Simulation summary

At the r²SCAN on r²SCAN+rVV10 geometries level, an O atom (in Cl2HMoO2; bonded to Mo) of reacted MoO2Cl2 (turned into Cl2HMoO2 (with H from the slab, on Si)) on Si(110), with one H on each top Si atom (coverage 0.80 per nm²) (remark: other products may be lower) shows a Bader charge of O (ground state) of -0.74 e. At the r2SCAN level, an As–Mg defect pair (As_{Si}–Mg_{Si}) in low quartz (silica) (charge -1, atom: O with 1 As at 1.62 Å and 1 Mg at 1.99 Å, 1.6 Å from the defect) shows a Bader charge of O (ground state) of -1.15 e and a change in the Bader charge of O (from the perfect crystal) of 0.47 e. At the r2SCAN level, a C–C defect pair (C_{Al}–C_{O}) in α-alumina (R-3c) (charge state +3) shows a Bader charge of O (one atom 3.7 Å from the defect's centre) of -1.68 e. At the r²SCAN on r²SCAN+rVV10 geometries level, a surface O atom (bonded to 2 Hf, and to Hf of the adsorbate; 0.6 Å below the adsorbate-free surface's top heavy atom) beside the adsorbed product of the step (O)2HfCl2* + H2O → (O)2HfCl(OH)* + HCl (earlier: HfCl4 binds at O-H and loses Cl as HCl, then the grafted group loses Cl as HCl to another O-H) on hydroxylated monoclinic HfO2(-111) surface (2.3 terminal OH/nm², 2.3 bridging OH/nm²) (adsorbed at an areal density of 0.76/nm²) (remark: the product may have lower forms) shows a Bader charge of O (ground state) of -1.26 e and a Bader charge of O (with the core hole, counting its charge) of -0.76 e. At the r²SCAN on r²SCAN+rVV10 geometries level, a surface O atom (bonded to 2 Zn, and to Al of the adsorbate; 0.1 Å below the adsorbate-free surface's top heavy atom) beside the adsorbed product of the step O-AlMeCl* + H2O → O-AlCl(OH)* + CH4 (earlier: AlMe2Cl monomer binds at O-H and loses Me as CH4) on amorphous InGaZnO4 with 6.9 OH per nm² (coverage 0.86 per nm²) (remark: one small patch, and a learned potential made the glass; the surface is metastable, as it has a lower form; the product may have lower forms) shows a Bader charge of O (ground state) of -1.43 e and a Bader charge of O (with the core hole, counting its charge) of -0.83 e.